Computed values

## Ca₄P₂O (I4/mmm)
PET-OMat-S (machine-learned potential) results
elastic stiffness constant C44: 41.48 GPa
ν_VRH: 0.213
isotropic aggregate V_P: 6.867 km/s
shear sound speed (polycrystalline): 4.148 km/s
Debye temperature (elastic): 487.6 K

## L12 Pt₃Zn (Pm3̄m)
PBE results
elastic stiffness constant C44: 98.10 GPa
ν_VRH: 0.348
isotropic aggregate V_P: 4.189 km/s
shear sound speed (polycrystalline): 2.023 km/s
Debye temperature (elastic): 273.2 K

## In3GaAl3P7 (R3m)
GFN1-xTB (tight binding) results
elastic stiffness constant C44: 26.43 GPa

## Cs₃MgCl₅ (I4/mcm)
SevenNet-l3i5+D3(BJ) (machine-learned potential) results
elastic stiffness constant C44: 9.81 GPa
ν_VRH: 0.265
isotropic aggregate V_P: 2.701 km/s
shear sound speed (polycrystalline): 1.528 km/s
Debye temperature (elastic): 155.0 K

## NiZnSn₂ (P3̄m1)
PET-OMat-S (machine-learned potential) results
elastic stiffness constant C44: 32.52 GPa
ν_VRH: 0.317
isotropic aggregate V_P: 3.900 km/s
shear sound speed (polycrystalline): 2.018 km/s
Debye temperature (elastic): 248.9 K

## Na₅SrCaP₃ (I4̄m2)
PET-OMat-S+D3(BJ) (machine-learned potential) results
elastic stiffness constant C44: 20.37 GPa
ν_VRH: 0.225
isotropic aggregate V_P: 4.931 km/s
shear sound speed (polycrystalline): 2.937 km/s
Debye temperature (elastic): 333.4 K

## MgSnO₂ (P6̄m2), in the unit cell of MgZnO₂
PBEsol results
elastic stiffness constant C44: 12.86 GPa

## MoSn2 (P6222), on the lattice of MoPb2
LDA results
elastic stiffness constant C44: 55.78 GPa
ν_VRH: 0.235
isotropic aggregate V_P: 4.015 km/s
shear sound speed (polycrystalline): 2.362 km/s
Debye temperature (elastic): 282.4 K